When Ba<sub>2</sub>LaSbO<sub>6</sub> (Fm-3m, no. 225) is calculated with r²SCAN, the theoretical density is 6.44 g cm⁻³, the E<sub>hull</sub> (compound itself excluded from the hull) is 9 meV atom⁻¹ and the cohesive energy per atom is 5.61 eV/atom.
We ran r²SCAN on Lu<sub>2</sub>Cr<sub>4</sub>Al<sub>3</sub>C<sub>3</sub> (C2/m, no. 12) and found that its theoretical density is 7.07 g cm⁻³, its cohesive energy per atom is 5.06 eV/atom and its DOS(E<sub>F</sub>) is 0.35 per eV per atom.